First-principles data

| compound | case | method | remark | result |
|---|---|---|---|---|
| bond scission in adsorbed SiCl2N(CH3)2 yielding SiClN(CH3)2* + Cl* on the Ni/Si termination of NiSi(010) (Miller indices for b < a < c) | - | optB88-vdW//rev-vdW-DF2 | not checked against measurements | ΔrE for separately adsorbed species -0.75 eV |
| hydroxylated bixbyite Y2O3(111), with 3.1 bridging OH per nm² | etch step HF(g) → F (on 1 Y) + H (on 1 O) (HF splitting its H-F bond, starting over Y and O), 1.94 nm² cell | rev-vdW-DF2//r²SCAN+rVV10 | not checked against measurements | reaction energy from the separated reactants to the product -1.78 eV |
| diamond(100)-(2×1), with one H on each dimer atom | etch step (*C)2(*CH)CH + Br(g) → (*C)2(*CH)C• + HBr(g) (Br• taking H), 1.01 nm² cell | HSE06-D3(BJ)//r²SCAN+rVV10 with a CCSD(T) cluster correction | not checked against measurements; without the halogen atom's spin-orbit coupling | reaction energy from the separated reactants to the separated products 0.83 eV |
| PSG with a cation fraction P/(P + Si) of 1/9 (model Si32P4O74) | reaction Si-O + H2S → Si-SH + H-O of one molecule with one Si-O bond, mean over 3 typical bonds | r²SCAN on r²SCAN+rVV10 geometries | the same calculation in r2SCAN+rVV10 missed its lab check on reaction energies; the glass is a bond-switching model | reaction energy relative to the gas-phase molecule and the pristine glass (negative = exothermic) 1.64 eV |
| the reaction CH2NH2* → CHNH2* + H* on Al-terminated NiAl(100) | - | r²SCAN+rVV10//rev-vdW-DF2 | not checked against measurements | ΔrE for separately adsorbed species 0.27 eV |
| amorphous Si3N4 with 4.3 NH2 and 4.3 NH per nm² | etch step (*N)SiF3 + HF(g) + HF(g) → *NH + HF(g) + SiF4(g) (HF breaking the last Si-N back bond, with a second HF as the proton's relay; once the site has reacted with 2 HF), at a site where one Si atom starts bonded to F at 1.58, F at 1.58, F at 1.58, N at 1.67 Å, 1.16 nm² cell | rev-vdW-DF2//r²SCAN+rVV10 | not checked against measurements; its edge-sharing tetrahedra may be unusually reactive; one patch of a glass that a learned potential made; one site of one small amorphous model; the surface is metastable, as it has a lower form | reaction energy from the separated reactants to the separated products -0.16 eV; reaction energy from the separated reactants to the adsorbed products, before desorption -1.06 eV; total desorption energy of both volatile products 0.91 eV |
| reaction Zr(CH3O)* + H* → Zr* + CH3OH* on Al-terminated D023-ZrAl3(110) | - | rev-vdW-DF2 | this method puts whole depositions too far uphill | ΔrE for separately adsorbed species 1.79 eV |
| transfer of one hydrogen atom from SiH3CH3* to the surface, leaving SiH2CH3*, on CoSi(100) (Co/Si-terminated, 4.3 preadsorbed PF3/nm²) | 1.17 nm² cell | optB88-vdW//rev-vdW-DF2 | not checked against measurements | ΔrE for separately adsorbed species 0.18 eV |
| CHCHCH* fragmentation step giving C2H2* + CH* on an Ir(100) slab | - | r²SCAN+rVV10//rev-vdW-DF2 | not checked against measurements | ΔrE for separately adsorbed species -0.71 eV |
| Zn2SiO4 in the amorphous state | reaction Si-O + CH3OH → Si-OCH3 + H-O of one molecule with one Si-O bond, at one 1.65 Å bond picked as typical, with the attacked Si bonded to 4 O, and the leaving O to 1 Si and 2 Zn at angles of 90° and 161° to the bond | r²SCAN on r²SCAN+rVV10 geometries | the same calculation in r2SCAN+rVV10 missed its lab check on reaction energies; a learned potential made the glass; other bonds change too; the search is unsure in glasses with a metal; the attacked bond doesn't fully break; includes a lasting rearrangement of the glass | reaction energy relative to the gas-phase molecule and the pristine glass (negative = exothermic) 2.37 eV |
| (2×1)-reconstructed Si(100) surface with each dimer atom capped by a single F | etch step (*Si)2SnF2 → the surface without it + SnF2(g) (SnF2 leaving; once the site has reacted with 1 F2; Sn in place of the reacting Si atom), 1.18 nm² cell | r²SCAN+rVV10 | this method missed its lab check on desorption | energy of reaction to form the isolated products 2.16 eV |
| (001) surface of monoclinic HfO2, hydroxylated with 7.6 bridging OH per nm² | reaction O-H* + O-Zr(NMe2)3* → (O)2Zr(NMe2)2* + HNMe2 (later ligand exchange; following O-H* + Zr(NMe2)4 → O-Zr(NMe2)3* + HNMe2; the grafted Zr is bonded to two O and one OH of the surface), 1.06 nm² cell | rev-vdW-DF2//r²SCAN+rVV10 | not checked against measurements | reaction energy ΔE with the products at infinite separation 0.40 eV; reaction energy to the adsorbed products, before desorption -0.73 eV; desorption energy of the gaseous byproduct 1.13 eV |
| reaction Al(Me-amd)(CH3)2* → Al(Me-amd)(CH3)* + CH3* on Al-terminated Ni2Al3(10-11) | Me-amd: N,N'-dimethylacetamidinate | RPBE//rev-vdW-DF2 | this method puts whole depositions too far uphill | ΔrE for separately adsorbed species -0.83 eV |
| reaction Ru(CH2CHCHCH2)(PhEt)* + O* → Ru(PhEt)* + CH2CHCHCH2O* on Ru(0001) | PhEt: ethylbenzene | optB88-vdW//rev-vdW-DF2 | this method puts whole depositions too far uphill; a bond is so stretched that an adsorbate may be little more than its pieces | ΔrE for separately adsorbed species 0.19 eV |
| surface step BH3* + Br* → BH2* + HBr* on the (110) face of tungsten | - | r²SCAN+rVV10//rev-vdW-DF2 | not checked against measurements | ΔrE for separately adsorbed species 2.41 eV |
| the reaction AlH2(Cp)* → AlH2* + (Cp)* on Al/Cu-terminated η2-CuAl(001) (axes b < c < a) | - | RPBE//rev-vdW-DF2 | this method puts whole depositions too far uphill | ΔrE for separately adsorbed species 0.12 eV |
| dissociation SiHCl3* → SiHCl2* + Cl* on the mixed Ru/Si-terminated RuSi(110) surface (CsCl structure) precovered with 6.2 CO per nm² | 0.97 nm² cell | r²SCAN+rVV10//rev-vdW-DF2 | not checked against measurements; the surface itself rearranges | ΔrE for separately adsorbed species -0.69 eV |
| fivefold-coordinated site on the α-AlF3 (01-12) surface | ligand transfer F* + BCl3 → Cl* + BFCl2, which hands Cl to a top Al atom (originally bonded to 5 F; already with 2 Cl in place of as many F), 1.92 nm² cell | RPBE//r²SCAN+rVV10 | not checked against measurements; other bonds change too; the ligand ends on another atom | reaction energy from the separated reactants to the separated products -0.34 eV |
| dissociation of adsorbed N2H4 into 2 adsorbed NH2 on Mo(321) at a Cp precoverage of 2.4 nm⁻² | 1.67 nm² cell | r²SCAN+rVV10//rev-vdW-DF2 | not checked against measurements; the layer rearranges into a lower form than its reference; the layer has a lower arrangement that the search missed | ΔrE for separately adsorbed species -3.47 eV |
| decomposition of chemisorbed or physisorbed CNH to surface-bound CN and H on Al/Ru-terminated RuAl(110) | - | rev-vdW-DF2 | not checked against measurements | ΔrE for separately adsorbed species -0.20 eV |
| elementary step Al(CH3)3* → Al(CH3)2* + CH3* on RhAl(110) (Al/Rh termination) precovered with 5.9 Cl per nm² | 1.01 nm² cell | optB88-vdW//rev-vdW-DF2 | this method puts whole depositions too far uphill; the layer rearranges into a higher form than its reference, and a lower one may exist | ΔrE for separately adsorbed species -0.42 eV |
| GeSe2 in the amorphous state | reaction Ge-Se + H2S → Ge-SH + H-Se of one molecule with one Ge-Se bond, at one 2.44 Å bond picked for a low transition state, with the attacked Ge bonded to 2 Se, and the leaving Se to 2 Ge at an angle of 94° to the bond | rev-vdW-DF2 on r²SCAN+rVV10 geometries | the same calculation in r2SCAN+rVV10 missed its lab check on reaction energies; a learned potential made the glass; the attacked bond doesn't fully break | reaction energy relative to the gas-phase molecule and the pristine glass (negative = exothermic) 0.31 eV |
| adsorbate-free α-Al2O3(1-102) | etch step (*F)2(*O)(*OH)2AlF → the surface without it + AlF3(g) (AlF3 leaving; once the site has reacted with 3 HF), 1.22 nm² cell | rev-vdW-DF2//r²SCAN+rVV10 | not checked against measurements; other bonds change too | energy of reaction to form the isolated products 3.59 eV; desorption energy E_des of the volatile product 3.24 eV |
| the reaction CH3CH(CH3)OH* → CH3C(CH3)OH* + H* on Pt(111) | - | optB88-vdW//rev-vdW-DF2 | not checked against measurements | ΔrE for separately adsorbed species -0.16 eV |
| the reaction H2* → 2 H* on Al/Sc-terminated Al3Sc(111) precovered with 6.0 I per nm² | 1.16 nm² cell | optB88-vdW//rev-vdW-DF2 | not checked against measurements | ΔrE for separately adsorbed species -0.54 eV |
| the reaction N2H4* → 2 NH2* on Rh(111) precovered with 1.3 (Cp) per nm² | 1.57 nm² cell | rev-vdW-DF2 | not checked against measurements | ΔrE for separately adsorbed species -1.39 eV |
| dissociation of adsorbed AlHCl2 into adsorbed AlCl2 and H on Co(0001) | - | optB88-vdW//rev-vdW-DF2 | this method puts whole depositions too far uphill; a bond is so stretched that an adsorbate may be little more than its pieces | ΔrE for separately adsorbed species -0.56 eV |
| amorphous GeS2 | reaction S-S + HCl → S-Cl + H-S of one molecule with one S-S bond, lowest found in a search over such bonds | PBE0-D3(BJ) on r²SCAN+rVV10 geometries | the same calculation in r2SCAN+rVV10 missed its lab check on reaction energies; a learned potential made the glass | reaction energy relative to the gas-phase molecule and the pristine glass (negative = exothermic) -0.34 eV |
| α-cristobalite SiO2(101) with 4.9 single silanols per nm² | reaction O-SiH3* + OH → O-SiH2* + H2O (hydrogen abstraction by a radical; following O-H* + SiH3(NiPr2) → O-SiH3* + HNiPr2; the grafted Si is bonded to one O of the surface), 1.63 nm² cell | r²SCAN+rVV10 | not checked against measurements | reaction energy from separated reactants to separated products -1.19 eV; reaction energy from isolated reactants to adsorbed products (before desorption) -1.84 eV; desorption energy of the gaseous byproduct 0.64 eV |
| reaction NH* → H* + N* on Sc/Si-terminated ScSi(010) (axes c < a < b) | - | RPBE//rev-vdW-DF2 | not checked against measurements | ΔrE for separately adsorbed species 0.01 eV |
| the reaction SiI* + H* → HI* + Si* on Co/Si-terminated CoSi2(110) | - | optB88-vdW//rev-vdW-DF2 | not checked against measurements | ΔrE for separately adsorbed species 1.17 eV |
| Al2SiO5 in the amorphous state | reaction Al-O + HCl → Al-Cl + H-O of one molecule with one Al-O bond, mean over 3 typical bonds | r²SCAN on r²SCAN+rVV10 geometries | the same calculation in r2SCAN+rVV10 missed its lab check on reaction energies; a learned potential made the glass; the search is unsure in glasses with a metal; many such bonds gave no path; at some sites the attacked bond doesn't fully break | reaction energy relative to the gas-phase molecule and the pristine glass (negative = exothermic) 1.86 eV |